amorphous In-Ga-Zn oxide (In:Ga:Zn = 2:2:1), O atom (bonded to 1 In and 2 Ga at 1.84 to 2.14 Å), defect-free, quenched sample 8; r2SCAN with semicore states (remark: such values missed their lab check; a learned potential made the glass); ¹⁷O NMR quadrupolar coupling parameter C_Q 6.39 MHz
low-density a-InGaZnO<sub>4</sub> model with ρ = 4.75 g·cm⁻³, O atom (bonded to 2 In and 1 Zn at 1.92 to 2.18 Å), defect-free, quenched sample 6; r²SCAN (remark: such values missed their lab check; a learned potential made the glass); ¹⁷O NMR quadrupolar coupling parameter C_Q 3.97 MHz; η (EFG) 0.65
In-Ga-Zn oxide (amorphous, 4:1:1 metal atomic ratio), O atom (bonded to 2 In and 2 Ga at 1.91 to 2.39 Å), defect-free, quenched sample 1; LAK on r2SCAN geometries (remark: such values missed their lab check; a learned potential made the glass); ¹⁷O NMR quadrupolar coupling parameter C_Q 4.30 MHz
In-Ga-Zn oxide (amorphous, 2:1:1 metal atomic ratio), O atom (bonded to 2 In, 1 Ga and 1 Zn at 1.91 to 2.26 Å), defect-free, quenched sample 5; HSE06 on r2SCAN geometries (remark: such values missed their lab check; a learned potential made the glass; the sign means little, as η is near 1); ¹⁷O NMR quadrupolar coupling parameter C_Q -2.34 MHz